Relaxed structures from a DFT study of a neutral S atom on Si's site in clean Si(001)-2×1, strained by +1.5% in its plane

They can include metastable forms and reference structures, such as a clean host or a free molecule. Learned potentials proposed many of the starting structures, and made any amorphous part.

A slab (H32SSi223), relaxed in r2SCAN+rVV10 with the first 64 atoms held:
256
Lattice="15.6054 0 0 0 15.6054 0 0 0 30" pbc="T T F"
H 1.144 1.951 6
H 2.758 1.951 6
H 5.045 1.951 6
H 6.659 1.951 6
H 8.946 1.951 6
H 10.56 1.951 6
H 12.848 1.951 6
H 14.462 1.951 6
H 1.144 5.852 6
H 2.758 5.852 6
H 5.045 5.852 6
H 6.659 5.852 6
H 8.946 5.852 6
H 10.56 5.852 6
H 12.848 5.852 6
H 14.462 5.852 6
H 1.144 9.753 6
H 2.758 9.753 6
H 5.045 9.753 6
H 6.659 9.753 6
H 8.946 9.753 6
H 10.56 9.753 6
H 12.848 9.753 6
H 14.462 9.753 6
H 1.144 13.655 6
H 2.758 13.655 6
H 5.045 13.655 6
H 6.659 13.655 6
H 8.946 13.655 6
H 10.56 13.655 6
H 12.848 13.655 6
H 14.462 13.655 6
Si 0 1.951 6.955
Si 3.901 1.951 6.955
Si 7.803 1.951 6.955
Si 11.704 1.951 6.955
Si 0 5.852 6.955
Si 3.901 5.852 6.955
Si 7.803 5.852 6.955
Si 11.704 5.852 6.955
Si 0 9.753 6.955
Si 3.901 9.753 6.955
Si 7.803 9.753 6.955
Si 11.704 9.753 6.955
Si 0 13.655 6.955
Si 3.901 13.655 6.955
Si 7.803 13.655 6.955
Si 11.704 13.655 6.955
Si 0 0 8.3
Si 3.901 0 8.3
Si 7.803 0 8.3
Si 11.704 0 8.3
Si 0 3.901 8.3
Si 3.901 3.901 8.3
Si 7.803 3.901 8.3
Si 11.704 3.901 8.3
Si 0 7.803 8.3
Si 3.901 7.803 8.3
Si 7.803 7.803 8.3
Si 11.704 7.803 8.3
Si 0 11.704 8.3
Si 3.901 11.704 8.3
Si 7.803 11.704 8.3
Si 11.704 11.704 8.3
Si 1.951 -0.001 9.64
Si 5.852 0 9.646
Si 9.753 0 9.638
Si 13.654 0 9.646
Si 1.951 3.901 9.64
Si 5.852 3.901 9.646
Si 9.754 3.901 9.638
Si 13.654 3.901 9.646
Si 1.95 7.803 9.64
Si 5.852 7.803 9.646
Si 9.753 7.803 9.638
Si 13.654 7.803 9.646
Si 1.951 11.705 9.64
Si 5.852 11.704 9.646
Si 9.754 11.704 9.638
Si 13.654 11.704 9.646
Si 1.95 1.95 10.981
Si 5.853 1.95 10.992
Si 9.753 1.95 10.978
Si 13.654 1.95 10.992
Si 1.951 5.852 10.98
Si 5.853 5.852 10.991
Si 9.753 5.852 10.977
Si 13.654 5.852 10.991
Si 1.951 9.754 10.981
Si 5.853 9.753 10.992
Si 9.753 9.754 10.978
Si 13.654 9.754 10.992
Si 1.951 13.655 10.983
Si 5.853 13.655 10.992
Si 9.753 13.655 10.979
Si 13.654 13.655 10.992
Si 0.005 1.95 12.329
Si 3.895 1.949 12.33
Si 7.812 1.949 12.328
Si 11.695 1.949 12.329
Si 0.006 5.852 12.329
Si 3.895 5.852 12.329
Si 7.811 5.851 12.328
Si 11.695 5.853 12.328
Si 0.006 9.755 12.33
Si 3.896 9.754 12.329
Si 7.812 9.755 12.329
Si 11.695 9.755 12.328
Si 0.004 13.656 12.331
Si 3.897 13.653 12.331
Si 7.811 13.654 12.329
Si 11.696 13.655 12.329
Si 0.007 0.001 13.676
Si 3.896 -0.002 13.675
Si 7.819 -0.001 13.672
Si 11.693 0 13.674
Si 0.006 3.901 13.672
Si 3.889 3.901 13.671
Si 7.811 3.9 13.671
Si 11.688 3.901 13.67
Si 0.012 7.803 13.671
Si 3.895 7.803 13.672
Si 7.819 7.803 13.67
Si 11.695 7.804 13.671
Si 0.006 11.705 13.675
Si 3.894 11.703 13.676
Si 7.813 11.704 13.674
Si 11.688 11.705 13.672
Si 13.65 0.002 15
Si 1.948 3.9 15.036
Si 5.851 3.898 14.992
Si 9.749 3.899 15.04
Si 13.646 3.901 14.99
Si 1.954 7.804 15.036
Si 5.861 7.803 14.99
Si 9.757 7.805 15.041
Si 13.656 7.806 14.992
Si 1.95 11.706 15.036
Si 5.856 11.701 15
Si 9.75 11.708 15.044
Si 13.645 11.708 14.993
Si 1.951 15.603 15.036
Si 5.861 15.601 14.993
Si 9.756 15.601 15.044
Si 5.854 1.947 16.325
Si 13.643 1.958 16.332
Si 5.854 5.852 16.321
Si 13.653 5.852 16.321
Si 5.864 9.746 16.332
Si 13.653 9.757 16.325
Si 5.861 13.654 16.333
Si 13.645 13.655 16.333
Si 1.948 1.947 16.387
Si 9.751 1.948 16.396
Si 1.951 5.852 16.386
Si 9.753 5.852 16.391
Si 1.953 9.756 16.387
Si 9.756 9.755 16.396
Si 1.951 13.655 16.391
Si 9.753 13.655 16.406
Si 3.936 1.942 17.694
Si 7.769 1.936 17.707
Si 15.565 1.948 17.695
Si 11.726 1.95 17.719
Si 3.939 5.853 17.693
Si 7.769 5.851 17.701
Si 11.738 5.853 17.702
Si 15.568 5.851 17.693
Si 3.941 9.755 17.695
Si 7.78 9.754 17.719
Si 11.738 9.768 17.707
Si 15.571 9.762 17.694
Si 3.94 13.658 17.697
Si 7.771 13.651 17.722
Si 11.736 13.658 17.722
Si 15.566 13.652 17.697
Si 3.968 3.896 19.023
Si 7.744 3.898 19.037
Si 15.572 3.9 19.033
Si 3.935 7.804 19.033
Si 11.763 7.806 19.037
Si 15.539 7.808 19.023
Si 3.981 11.707 19.033
Si 15.572 11.706 19.047
Si 3.935 15.604 19.047
Si 15.526 15.602 19.033
Si 11.728 0.005 19.069
Si 11.767 3.913 19.062
Si 7.739 7.791 19.062
Si 7.779 11.699 19.068
Si 11.767 11.707 19.07
Si 7.74 15.602 19.07
Si 9.73 0.003 20.317
Si 9.741 3.823 20.27
Si 1.978 3.899 20.257
Si 1.924 7.805 20.257
Si 9.765 7.881 20.27
Si 1.985 11.707 20.259
Si 9.776 11.701 20.317
Si 1.916 15.602 20.259
Si 5.858 3.888 20.486
Si 13.688 3.886 20.496
Si 5.819 7.818 20.495
Si 13.649 7.816 20.487
Si 5.871 11.709 20.5
Si 13.684 11.708 20.51
Si 5.822 15.601 20.51
Si 13.635 15.6 20.5
S 9.753 5.852 21.386
Si 1.952 1.949 21.568
Si 1.951 5.852 21.565
Si 1.949 9.755 21.568
Si 1.951 13.654 21.576
Si 9.753 13.655 21.614
Si 9.761 1.936 21.666
Si 9.746 9.769 21.666
Si 5.857 5.848 21.839
Si 13.65 5.855 21.839
Si 13.672 1.937 21.886
Si 5.846 1.953 21.89
Si 5.835 9.767 21.886
Si 13.661 9.751 21.89
Si 5.852 13.651 21.897
Si 13.655 13.658 21.898
Si 11.54 5.768 23.023
Si 7.967 5.935 23.023
Si 0.128 1.84 23.108
Si 7.888 1.852 23.147
Si 11.629 2.031 23.12
Si 3.777 2.053 23.103
Si 3.793 5.753 23.102
Si 0.108 5.95 23.103
Si 0.124 9.651 23.104
Si 7.877 9.674 23.12
Si 3.773 9.864 23.108
Si 11.619 9.852 23.146
Si 3.782 13.552 23.11
Si 11.594 13.561 23.116
Si 7.912 13.748 23.116
Si 0.12 13.757 23.11
Si 8.858 3.872 23.681
Si 10.649 7.832 23.68
Si 10.723 0.003 23.779
Si 0.993 3.898 23.824
Si 2.909 7.805 23.824
Si 0.996 11.706 23.835
Si 8.783 11.702 23.78
Si 2.906 15.603 23.835
Si 8.448 7.753 24.45
Si 3.22 3.906 24.51
Si 11.059 3.951 24.451
Si 0.683 7.797 24.511
Si 3.221 11.707 24.526
Si 11 11.709 24.507
Si 0.682 15.602 24.526
Si 8.506 15.601 24.508

A slab (H32SSi223), relaxed in r2SCAN+rVV10 with the first 64 atoms held:
256
Lattice="15.6054 0 0 0 15.6054 0 0 0 30" pbc="T T F"
H 1.144 1.951 6
H 2.758 1.951 6
H 5.045 1.951 6
H 6.659 1.951 6
H 8.946 1.951 6
H 10.56 1.951 6
H 12.848 1.951 6
H 14.462 1.951 6
H 1.144 5.852 6
H 2.758 5.852 6
H 5.045 5.852 6
H 6.659 5.852 6
H 8.946 5.852 6
H 10.56 5.852 6
H 12.848 5.852 6
H 14.462 5.852 6
H 1.144 9.753 6
H 2.758 9.753 6
H 5.045 9.753 6
H 6.659 9.753 6
H 8.946 9.753 6
H 10.56 9.753 6
H 12.848 9.753 6
H 14.462 9.753 6
H 1.144 13.655 6
H 2.758 13.655 6
H 5.045 13.655 6
H 6.659 13.655 6
H 8.946 13.655 6
H 10.56 13.655 6
H 12.848 13.655 6
H 14.462 13.655 6
Si 0 1.951 6.955
Si 3.901 1.951 6.955
Si 7.803 1.951 6.955
Si 11.704 1.951 6.955
Si 0 5.852 6.955
Si 3.901 5.852 6.955
Si 7.803 5.852 6.955
Si 11.704 5.852 6.955
Si 0 9.753 6.955
Si 3.901 9.753 6.955
Si 7.803 9.753 6.955
Si 11.704 9.753 6.955
Si 0 13.655 6.955
Si 3.901 13.655 6.955
Si 7.803 13.655 6.955
Si 11.704 13.655 6.955
Si 0 0 8.3
Si 3.901 0 8.3
Si 7.803 0 8.3
Si 11.704 0 8.3
Si 0 3.901 8.3
Si 3.901 3.901 8.3
Si 7.803 3.901 8.3
Si 11.704 3.901 8.3
Si 0 7.803 8.3
Si 3.901 7.803 8.3
Si 7.803 7.803 8.3
Si 11.704 7.803 8.3
Si 0 11.704 8.3
Si 3.901 11.704 8.3
Si 7.803 11.704 8.3
Si 11.704 11.704 8.3
Si 1.951 -0.001 9.64
Si 5.852 0 9.646
Si 9.754 0 9.638
Si 13.654 0 9.646
Si 1.95 3.901 9.64
Si 5.852 3.901 9.646
Si 9.753 3.901 9.638
Si 13.654 3.901 9.646
Si 1.951 7.803 9.64
Si 5.852 7.803 9.646
Si 9.754 7.803 9.638
Si 13.654 7.803 9.646
Si 1.951 11.705 9.64
Si 5.852 11.704 9.646
Si 9.753 11.704 9.638
Si 13.654 11.704 9.646
Si 1.951 1.95 10.981
Si 5.853 1.95 10.992
Si 9.754 1.95 10.978
Si 13.654 1.95 10.992
Si 1.951 5.852 10.98
Si 5.853 5.852 10.991
Si 9.753 5.852 10.977
Si 13.654 5.852 10.991
Si 1.95 9.754 10.981
Si 5.853 9.754 10.992
Si 9.753 9.754 10.978
Si 13.654 9.754 10.992
Si 1.951 13.655 10.983
Si 5.853 13.655 10.992
Si 9.753 13.655 10.979
Si 13.654 13.655 10.992
Si 0.006 1.948 12.33
Si 7.812 1.949 12.328
Si 11.695 1.95 12.328
Si 3.896 1.951 12.329
Si 0.006 5.851 12.329
Si 3.895 5.853 12.329
Si 7.812 5.852 12.328
Si 11.695 5.852 12.328
Si 0.005 9.753 12.33
Si 3.895 9.756 12.33
Si 7.811 9.754 12.328
Si 11.695 9.755 12.328
Si 0.004 13.653 12.331
Si 3.897 13.656 12.331
Si 7.811 13.655 12.329
Si 11.695 13.654 12.329
Si 3.894 0.002 13.676
Si 7.813 -0.001 13.674
Si 11.688 -0.001 13.672
Si 0.012 3.9 13.671
Si 3.895 3.902 13.672
Si 7.819 3.901 13.67
Si 11.695 3.901 13.671
Si 0.006 7.802 13.672
Si 3.889 7.804 13.672
Si 7.812 7.803 13.671
Si 11.688 7.803 13.669
Si 0.007 11.702 13.676
Si 3.896 11.706 13.675
Si 7.819 11.705 13.672
Si 11.694 11.705 13.674
Si 0.006 15.603 13.675
Si 5.856 0.003 15
Si 1.954 3.899 15.036
Si 5.861 3.902 14.989
Si 9.758 3.899 15.04
Si 13.656 3.898 14.992
Si 1.947 7.804 15.036
Si 5.851 7.806 14.992
Si 9.75 7.805 15.04
Si 13.646 7.802 14.99
Si 1.951 11.706 15.036
Si 5.861 11.708 14.993
Si 9.756 11.708 15.044
Si 13.65 11.701 15
Si 1.95 15.603 15.036
Si 9.751 15.602 15.044
Si 13.645 15.601 14.993
Si 13.652 1.947 16.326
Si 5.863 1.958 16.332
Si 5.854 5.852 16.321
Si 13.653 5.852 16.321
Si 13.643 9.746 16.333
Si 5.854 9.757 16.325
Si 5.861 13.656 16.332
Si 13.645 13.654 16.332
Si 1.953 1.947 16.387
Si 9.756 1.948 16.396
Si 1.95 5.852 16.386
Si 9.754 5.852 16.391
Si 1.947 9.757 16.387
Si 9.751 9.755 16.396
Si 1.95 13.655 16.392
Si 9.754 13.655 16.406
Si 3.941 1.948 17.695
Si 11.738 1.935 17.708
Si 15.571 1.942 17.694
Si 7.781 1.95 17.718
Si 11.738 5.85 17.702
Si 3.939 5.851 17.692
Si 7.769 5.854 17.701
Si 15.568 5.853 17.693
Si 3.935 9.762 17.693
Si 7.769 9.769 17.707
Si 11.726 9.754 17.719
Si 15.565 9.756 17.695
Si 3.94 13.651 17.696
Si 7.772 13.658 17.721
Si 11.735 13.651 17.722
Si 15.566 13.658 17.697
Si 15.572 -0.001 19.047
Si 3.934 3.9 19.032
Si 11.763 3.897 19.038
Si 15.539 3.896 19.023
Si 3.968 7.808 19.022
Si 7.744 7.807 19.037
Si 15.572 7.804 19.033
Si 3.934 11.706 19.045
Si 15.526 11.708 19.034
Si 3.98 15.602 19.033
Si 7.779 0.005 19.068
Si 7.739 3.914 19.06
Si 11.767 7.79 19.062
Si 7.74 11.708 19.07
Si 11.727 11.699 19.069
Si 11.767 15.602 19.071
Si 9.776 0.002 20.317
Si 9.764 3.823 20.269
Si 1.923 3.9 20.258
Si 1.978 7.805 20.257
Si 9.742 7.881 20.27
Si 1.917 11.708 20.258
Si 9.73 11.702 20.318
Si 1.984 15.603 20.259
Si 5.819 3.885 20.493
Si 13.649 3.889 20.487
Si 5.857 7.815 20.485
Si 13.687 7.819 20.496
Si 5.822 11.708 20.509
Si 13.635 11.711 20.5
Si 5.871 15.598 20.499
Si 13.684 15.602 20.511
S 9.755 5.852 21.387
Si 1.95 1.949 21.568
Si 1.952 5.853 21.567
Si 1.951 9.756 21.567
Si 1.95 13.655 21.576
Si 9.752 13.655 21.616
Si 9.744 1.935 21.664
Si 9.759 9.769 21.665
Si 13.65 5.85 21.839
Si 5.857 5.854 21.836
Si 5.836 1.936 21.883
Si 13.661 1.954 21.892
Si 5.845 9.751 21.889
Si 13.669 9.768 21.886
Si 5.852 13.657 21.897
Si 13.654 13.652 21.899
Si 7.967 5.766 23.021
Si 11.538 5.937 23.024
Si 3.775 1.843 23.106
Si 11.616 1.851 23.146
Si 7.876 2.028 23.119
Si 0.125 2.052 23.104
Si 0.108 5.753 23.104
Si 3.796 5.953 23.104
Si 3.776 9.653 23.101
Si 11.627 9.675 23.12
Si 0.127 9.862 23.106
Si 7.887 9.854 23.148
Si 0.12 13.551 23.11
Si 7.911 13.558 23.118
Si 11.594 13.748 23.117
Si 3.782 13.759 23.109
Si 10.642 3.871 23.677
Si 8.855 7.832 23.679
Si 8.781 -0.001 23.781
Si 2.915 3.901 23.827
Si 0.994 7.804 23.825
Si 2.904 11.708 23.833
Si 10.717 11.703 23.78
Si 0.998 15.602 23.834
Si 8.443 3.948 24.449
Si 11.054 7.755 24.448
Si 3.223 -0.001 24.523
Si 0.687 3.905 24.507
Si 3.222 7.802 24.51
Si 0.68 11.705 24.523
Si 8.502 11.708 24.516
Si 10.998 15.601 24.507

A slab (H32SSi223), relaxed in r2SCAN+rVV10 with the first 64 atoms held:
256
Lattice="15.6054 0 0 0 15.6054 0 0 0 30" pbc="T T F"
H 1.144 1.951 6
H 2.758 1.951 6
H 5.045 1.951 6
H 6.659 1.951 6
H 8.946 1.951 6
H 10.56 1.951 6
H 12.848 1.951 6
H 14.462 1.951 6
H 1.144 5.852 6
H 2.758 5.852 6
H 5.045 5.852 6
H 6.659 5.852 6
H 8.946 5.852 6
H 10.56 5.852 6
H 12.848 5.852 6
H 14.462 5.852 6
H 1.144 9.753 6
H 2.758 9.753 6
H 5.045 9.753 6
H 6.659 9.753 6
H 8.946 9.753 6
H 10.56 9.753 6
H 12.848 9.753 6
H 14.462 9.753 6
H 1.144 13.655 6
H 2.758 13.655 6
H 5.045 13.655 6
H 6.659 13.655 6
H 8.946 13.655 6
H 10.56 13.655 6
H 12.848 13.655 6
H 14.462 13.655 6
Si 0 1.951 6.955
Si 3.901 1.951 6.955
Si 7.803 1.951 6.955
Si 11.704 1.951 6.955
Si 0 5.852 6.955
Si 3.901 5.852 6.955
Si 7.803 5.852 6.955
Si 11.704 5.852 6.955
Si 0 9.753 6.955
Si 3.901 9.753 6.955
Si 7.803 9.753 6.955
Si 11.704 9.753 6.955
Si 0 13.655 6.955
Si 3.901 13.655 6.955
Si 7.803 13.655 6.955
Si 11.704 13.655 6.955
Si 0 0 8.3
Si 3.901 0 8.3
Si 7.803 0 8.3
Si 11.704 0 8.3
Si 0 3.901 8.3
Si 3.901 3.901 8.3
Si 7.803 3.901 8.3
Si 11.704 3.901 8.3
Si 0 7.803 8.3
Si 3.901 7.803 8.3
Si 7.803 7.803 8.3
Si 11.704 7.803 8.3
Si 0 11.704 8.3
Si 3.901 11.704 8.3
Si 7.803 11.704 8.3
Si 11.704 11.704 8.3
Si 1.95 0 9.639
Si 5.852 0 9.646
Si 9.754 0 9.639
Si 1.951 3.901 9.638
Si 5.852 3.901 9.645
Si 9.754 3.901 9.638
Si 13.655 3.902 9.647
Si 1.95 7.803 9.638
Si 5.852 7.803 9.645
Si 9.753 7.803 9.638
Si 13.655 7.803 9.647
Si 1.95 11.704 9.638
Si 5.852 11.704 9.646
Si 9.754 11.704 9.638
Si 13.655 11.704 9.647
Si 13.655 0 9.65
Si 1.949 1.951 10.978
Si 5.852 1.951 10.992
Si 9.755 1.951 10.979
Si 13.655 1.954 10.997
Si 1.949 5.852 10.978
Si 5.852 5.852 10.991
Si 9.755 5.852 10.978
Si 13.655 5.852 10.994
Si 1.949 9.753 10.978
Si 5.852 9.753 10.991
Si 9.755 9.753 10.978
Si 13.655 9.753 10.994
Si 1.949 13.654 10.978
Si 5.852 13.654 10.992
Si 9.755 13.654 10.979
Si 13.655 13.652 10.996
Si 3.891 1.949 12.327
Si 7.812 1.95 12.327
Si 0.01 1.953 12.333
Si 11.695 1.953 12.333
Si 0.008 5.852 12.331
Si 3.892 5.851 12.326
Si 7.812 5.85 12.326
Si 11.696 5.853 12.33
Si 0.008 9.753 12.331
Si 3.892 9.754 12.326
Si 7.812 9.755 12.326
Si 11.696 9.753 12.331
Si 0.01 13.652 12.334
Si 3.891 13.656 12.327
Si 7.812 13.655 12.327
Si 11.695 13.653 12.333
Si 0.012 0 13.673
Si 3.89 0 13.672
Si 7.819 -0.001 13.67
Si 11.696 0 13.673
Si 0.01 3.906 13.68
Si 3.883 3.901 13.669
Si 7.814 3.901 13.67
Si 11.69 3.906 13.678
Si 0.013 7.802 13.674
Si 3.889 7.803 13.667
Si 7.82 7.802 13.666
Si 11.697 7.803 13.675
Si 0.01 11.699 13.68
Si 3.883 11.705 13.669
Si 7.814 11.704 13.67
Si 11.69 11.7 13.678
Si 1.951 0 15.041
Si 5.856 0 14.983
Si 9.757 0 15.04
Si 13.657 0 14.992
Si 5.847 3.891 14.979
Si 9.746 3.901 15.048
Si 13.651 3.901 14.997
Si 1.955 7.803 15.043
Si 5.857 7.802 14.977
Si 9.755 7.803 15.042
Si 13.659 7.803 14.995
Si 5.846 11.714 14.98
Si 9.746 11.704 15.048
Si 13.651 11.703 14.997
Si 1.953 3.903 15.051
Si 1.952 11.703 15.051
Si 5.85 1.947 16.319
Si 13.653 1.949 16.326
Si 5.851 5.848 16.301
Si 13.657 5.854 16.328
Si 5.851 9.757 16.3
Si 13.657 9.751 16.328
Si 5.851 13.658 16.32
Si 13.653 13.656 16.327
Si 1.944 1.948 16.399
Si 9.756 1.948 16.398
Si 1.946 5.862 16.407
Si 9.76 5.86 16.404
Si 1.946 9.743 16.407
Si 9.76 9.745 16.404
Si 1.944 13.657 16.399
Si 9.757 13.657 16.398
Si 3.937 1.939 17.695
Si 7.763 1.942 17.695
Si 11.743 1.946 17.709
Si 15.561 1.947 17.708
Si 3.962 5.826 17.7
Si 7.744 5.82 17.695
Si 11.746 5.848 17.713
Si 15.566 5.85 17.717
Si 3.962 9.779 17.7
Si 7.744 9.788 17.694
Si 11.746 9.756 17.713
Si 15.566 9.755 17.717
Si 3.937 13.666 17.695
Si 7.764 13.664 17.695
Si 11.743 13.658 17.709
Si 15.561 13.658 17.709
Si 7.731 0 19.047
Si 3.96 3.883 19.044
Si 7.78 3.883 19.049
Si 3.886 7.803 18.997
Si 7.8 7.804 18.974
Si 11.746 7.802 19.045
Si 3.959 11.722 19.044
Si 7.78 11.723 19.049
Si 3.926 0 19.051
Si 11.737 0 19.058
Si 15.527 0 19.057
Si 11.777 3.896 19.053
Si 15.563 3.896 19.052
Si 15.547 7.803 19.055
Si 11.777 11.709 19.053
Si 15.564 11.709 19.053
Si 9.725 0.001 20.279
Si 1.966 3.886 20.275
Si 9.781 3.891 20.284
Si 1.937 7.802 20.328
Si 9.737 7.804 20.297
Si 1.966 11.715 20.276
Si 9.781 11.714 20.284
Si 1.92 15.604 20.284
Si 5.824 0 20.492
Si 13.626 -0.001 20.518
Si 5.874 3.88 20.474
Si 13.675 3.897 20.515
S 5.842 7.804 20.459
Si 13.637 7.802 20.523
Si 5.873 11.726 20.474
Si 13.675 11.707 20.515
Si 1.945 1.946 21.591
Si 9.739 1.944 21.595
Si 1.951 5.824 21.589
Si 9.759 5.842 21.58
Si 1.952 9.778 21.593
Si 9.759 9.764 21.582
Si 1.946 13.656 21.592
Si 9.741 13.662 21.593
Si 5.842 1.942 21.901
Si 13.647 1.95 21.908
Si 5.861 5.761 21.943
Si 13.652 5.847 21.902
Si 5.862 9.842 21.941
Si 13.652 9.757 21.903
Si 5.841 13.662 21.902
Si 13.648 13.654 21.907
Si 7.905 1.844 23.11
Si 0.116 1.854 23.116
Si 3.777 2.045 23.105
Si 11.571 2.048 23.117
Si 3.775 5.754 23.1
Si 11.578 5.764 23.115
Si 0.122 5.918 23.109
Si 7.942 5.982 23.096
Si 7.941 9.623 23.096
Si 0.12 9.684 23.111
Si 3.778 9.846 23.103
Si 11.579 9.845 23.116
Si 3.777 13.555 23.109
Si 11.571 13.561 23.115
Si 0.117 13.747 23.115
Si 7.907 13.762 23.107
Si 10.693 0.002 23.817
Si 1.009 3.887 23.826
Si 8.754 3.901 23.799
Si 2.958 7.801 23.838
Si 10.693 7.805 23.818
Si 1.007 11.713 23.829
Si 8.754 11.704 23.798
Si 2.905 15.603 23.81
Si 0.725 7.8 24.449
Si 8.47 -0.001 24.524
Si 3.252 3.89 24.532
Si 10.979 3.912 24.501
Si 3.25 11.709 24.536
Si 10.978 11.697 24.499
Si 0.686 15.603 24.504
Si 8.464 7.803 24.554
